DFT results

We ran DFT (PBEsol) on rhombohedral PdBa₂Ge (R3m, rhombohedral) and found that its DOS within ~0.2 eV of E_F is 0.600 states/eV per atom and its mean magnitude of the group velocity on the Fermi surface is 3.297 10⁵ m/s.
We ran HSE06 hybrid DFT on the (11-20) surface of Ta2NbCN2 (P3m1) (4.4 Å film) and found that its DOS within ~0.2 eV of E_F is 0.613 states/eV per atom.